trigonal YGa5N6 in P-3m1, trigonal | PBEsol | calculated smallest direct gap 0.803 eV
trigonal Cu2GaAlO4 in P-3m1, trigonal, +2% biaxial strain in the (0001) plane | MACE-MPA-0 (machine-learned potential) | lowest optical phonon at the zone centre (negative if imaginary) 57.82 cm⁻¹
monoclinic Hf2TiN3 in C2/m, monoclinic, +2.4% uniaxial strain along [001] | PET-OMAD-S (machine-learned potential) | volume 10.9 Å³/atom
orthorhombic HfMoO5 in Pmn21, orthorhombic, at 2 GPa | PBEsol | longest distance from O to its first shell of neighbours 2.029 Å | change in volume -1.239 %
tetragonal Co2ZnSn in P4/mmm, tetragonal, spins alternating (110) planes | LDA | density of states within about 0.4 eV of the Fermi level 0.712 states/eV per atom | largest spin moment on one atom 0.008 μB
trigonal TaSi5C6 in P3m1, trigonal, -1.6% biaxial strain in the (11-20) plane | PET-OMat-S (machine-learned potential) | energy relative to the unstrained cell 8.905 meV/atom | mean in-plane stress, positive in tension -8.137 GPa
rhombohedral BiInGa2O6 in R3, rhombohedral | PBE | lattice constant a 5.413 Å | lattice constant c 14.69 Å | density 7.474 g/cm³ | mean distance to the nearest neighbour 2.047 Å
trigonal Mg3P2 (magnesium phosphide) in P-3m1, trigonal | PBEsol | energy of formation -0.65 eV/atom; vs measured: Mg3P2 (Ia-3): formation enthalpy -464.6 kJ/mol (298 K, relative to white phosphorus)